Computed values

At the r2SCAN with HSE06 band edges level, a Co-for-Ga substitution in GaAl₇N₈ [Cm] (ordered phase of the alloy) (remark: such peaks were too low in GaN; this method missed its lab check on levels) shows an emission peak if radiative (electron capture at charge 0) of 2.22 eV. At the ωB97M-V//ωB97X-D3(BJ) level, the gas-phase dissociative ionization e⁻ + AlF3(py) → AlF2(py)⁺ + F + 2 e⁻ (py: pyridine) (remark: not checked against measurements) shows a thermochemical threshold energy at 0 K of 12.64 eV. According to r2SCAN+rVV10, the reaction Mg* + WF6(g) → [1 W in Mg's place, with 4 F adsorbed]* + MgF2(g) at a top Mg atom (originally bonded to 5 O) on bare (100) facet of MgO (lateral cell area of 1.41 nm²) (remark: not checked against measurements; the new atom lies far from the old one's site) has a reaction energy of the conversion of -0.79 eV. At the RPBE on rescaled r2SCAN geometries level, a neutral Mo vacancy in Mo3Si [Pm-3n] (removed Mo referred to the pure element) (remark: not checked against measurements) shows a formation energy of 2.07 eV.